Calculated properties

r2SCAN run on CaPt2InSi (#129) finished: width of hyperbolic range = 0.00 eV, mean interband ε2 from 800 to 2500 nm = 37
r2SCAN+U run on NaUTiO5 (#15) finished: mean electron mass = 3.90 m_e
r2SCAN run on Ti2Pt3Al (#65) finished: states at the Fermi level = 0.68 per eV per atom
r2SCAN+rVV10 run on In5GaCl8 (#216) finished: mean electron mass = 1.60 m_e